First-principles data

Within r2SCAN with spin–orbit coupling, C16H10 [P21/c] is found to have an energy separation of the spin-split valence bands of 0.00 meV, a linear-in-k valence-band spin-splitting parameter of 0.00 eV Å, a conduction-band spin splitting of 0.00 meV and a coefficient α of the linear-in-k spin splitting in the conduction band of 0.00 eV Å.
Within r2SCAN with spin–orbit coupling, Li2SrSiS4 [I-42m, #121] is found to have an energy separation of the spin-split valence bands of 0.00 meV and a conduction-band spin splitting of 0.00 meV.
Within r2SCAN with spin–orbit coupling, K2Mg3O4 [C2/c] is found to have an energy separation of the spin-split valence bands of 0.00 meV, a linear-in-k valence-band spin-splitting parameter of 0.00 eV Å, a conduction-band spin splitting of 0.00 meV and a coefficient α of the linear-in-k spin splitting in the conduction band of 0.00 eV Å.
Within r2SCAN with spin–orbit coupling, C9H7CrO3 [P-1, #2] is found to have an energy separation of the spin-split valence bands of 0.00 meV, a linear-in-k valence-band spin-splitting parameter of 0.00 eV Å, a conduction-band spin splitting of 0.00 meV and a coefficient α of the linear-in-k spin splitting in the conduction band of 0.00 eV Å.
Within r2SCAN with spin–orbit coupling, C6H14N2O9 [C2/c, #15] is found to have an energy separation of the spin-split valence bands of 0.00 meV, a linear-in-k valence-band spin-splitting parameter of 0.00 eV Å, a conduction-band spin splitting of 0.00 meV and a coefficient α of the linear-in-k spin splitting in the conduction band of 0.00 eV Å.
RbBe4P3 (rubidium beryllium phosphide) [P4/mmm, #123] was studied in r2SCAN with spin–orbit coupling, where its energy separation of the spin-split valence bands equals 0.00 meV, its linear-in-k valence-band spin-splitting parameter equals 0.00 eV Å, its conduction-band spin splitting equals 0.00 meV and its coefficient α of the linear-in-k spin splitting in the conduction band equals 0.00 eV Å.
C13H16FN5O2S2 [P-1] was studied in r2SCAN with spin–orbit coupling, where its energy separation of the spin-split valence bands equals 0.00 meV, its linear-in-k valence-band spin-splitting parameter equals 0.00 eV Å, its conduction-band spin splitting equals 0.00 meV and its coefficient α of the linear-in-k spin splitting in the conduction band equals 0.00 eV Å.
Within r2SCAN with spin–orbit coupling, CsTaH2Cl8 [P-1, #2] is found to have an energy separation of the spin-split valence bands of 0.00 meV, a linear-in-k valence-band spin-splitting parameter of 0.00 eV Å, a conduction-band spin splitting of 0.00 meV and a coefficient α of the linear-in-k spin splitting in the conduction band of 0.00 eV Å.
Within r2SCAN with spin–orbit coupling, Hf2N2S [Immm] is found to have an energy separation of the spin-split valence bands of 0.00 meV, a linear-in-k valence-band spin-splitting parameter of 0.00 eV Å, a conduction-band spin splitting of 0.00 meV and a coefficient α of the linear-in-k spin splitting in the conduction band of 0.00 eV Å.
Within r2SCAN with spin–orbit coupling, Rb2BeGeBr6 [R3] is found to have an energy separation of the spin-split valence bands of 17 meV, a conduction-band spin splitting of 0.00 meV and a coefficient α of the linear-in-k spin splitting in the conduction band of 0.06 eV Å.
Within r2SCAN with spin–orbit coupling, TlAgTiBr6 [P312] is found to have an energy separation of the spin-split valence bands of 95 meV, a conduction-band spin splitting of 0.00 meV and a coefficient α of the linear-in-k spin splitting in the conduction band of 0.08 eV Å.
Within r2SCAN with spin–orbit coupling, Ba2InSbO [P21/m] is found to have an energy separation of the spin-split valence bands of 0.00 meV, a linear-in-k valence-band spin-splitting parameter of 0.00 eV Å, a conduction-band spin splitting of 0.00 meV and a coefficient α of the linear-in-k spin splitting in the conduction band of 0.00 eV Å.
BaAg2GeS4 [I-42m, #121] was studied in r2SCAN with spin–orbit coupling, where its energy separation of the spin-split valence bands equals 0.00 meV and its conduction-band spin splitting equals 0.00 meV.
Within r2SCAN with spin–orbit coupling, Cs3B3Se10 [P-1, #2] is found to have an energy separation of the spin-split valence bands of 0.00 meV, a linear-in-k valence-band spin-splitting parameter of 0.00 eV Å, a conduction-band spin splitting of 0.00 meV and a coefficient α of the linear-in-k spin splitting in the conduction band of 0.00 eV Å.
KPbBiCl6 (potassium lead bismuth chloride) [P-31c, #163] was studied in r2SCAN with spin–orbit coupling, where its energy separation of the spin-split valence bands equals 0.00 meV, its linear-in-k valence-band spin-splitting parameter equals 0.00 eV Å, its conduction-band spin splitting equals 0.00 meV and its coefficient α of the linear-in-k spin splitting in the conduction band equals 0.00 eV Å.
Within r2SCAN with spin–orbit coupling, Na2TlSbF6 [R3, #146] is found to have an energy separation of the spin-split valence bands of 4 meV, a conduction-band spin splitting of 15 meV and a coefficient α of the linear-in-k spin splitting in the conduction band of 0.26 eV Å.
Within r2SCAN with spin–orbit coupling, sodium cadmium phosphate (NaCdPO4) [Pnma, #62] is found to have an energy separation of the spin-split valence bands of 0.00 meV, a linear-in-k valence-band spin-splitting parameter of 0.00 eV Å, a conduction-band spin splitting of 0.00 meV and a coefficient α of the linear-in-k spin splitting in the conduction band of 0.00 eV Å.
Within r2SCAN with spin–orbit coupling, C10H20CaN2O8S2 [P-1] is found to have an energy separation of the spin-split valence bands of 0.00 meV, a linear-in-k valence-band spin-splitting parameter of 0.00 eV Å, a conduction-band spin splitting of 0.00 meV and a coefficient α of the linear-in-k spin splitting in the conduction band of 0.00 eV Å.
Within r2SCAN with spin–orbit coupling, C19H13N [C2/c] is found to have an energy separation of the spin-split valence bands of 0.00 meV, a linear-in-k valence-band spin-splitting parameter of 0.00 eV Å, a conduction-band spin splitting of 0.00 meV and a coefficient α of the linear-in-k spin splitting in the conduction band of 0.00 eV Å.
Within r2SCAN with spin–orbit coupling, rubidium disulfide (Rb2S2) [P-62m, #189] is found to have an energy separation of the spin-split valence bands of 0.00 meV and a conduction-band spin splitting of 0.00 meV.
Ba3AlP3 [Pnma] was studied in r2SCAN with spin–orbit coupling, where its energy separation of the spin-split valence bands equals 0.00 meV, its linear-in-k valence-band spin-splitting parameter equals 0.00 eV Å, its conduction-band spin splitting equals 0.00 meV and its coefficient α of the linear-in-k spin splitting in the conduction band equals 0.00 eV Å.
Ac2InSbO7 [Imma, #74] was studied in r2SCAN with spin–orbit coupling, where its energy separation of the spin-split valence bands equals 0.00 meV, its linear-in-k valence-band spin-splitting parameter equals 0.00 eV Å, its conduction-band spin splitting equals 0.00 meV and its coefficient α of the linear-in-k spin splitting in the conduction band equals 0.00 eV Å.
Within r2SCAN with spin–orbit coupling, Tl2PaTaO6 (thallium protactinium tantalum oxide) [Fm-3m, #225] is found to have an energy separation of the spin-split valence bands of 0.00 meV, a linear-in-k valence-band spin-splitting parameter of 0.00 eV Å, a conduction-band spin splitting of 0.00 meV and a coefficient α of the linear-in-k spin splitting in the conduction band of 0.00 eV Å.
LaY(PO4)2 [P-3m1] was studied in r2SCAN with spin–orbit coupling, where its energy separation of the spin-split valence bands equals 0.00 meV, its linear-in-k valence-band spin-splitting parameter equals 0.00 eV Å, its conduction-band spin splitting equals 0.00 meV and its coefficient α of the linear-in-k spin splitting in the conduction band equals 0.00 eV Å.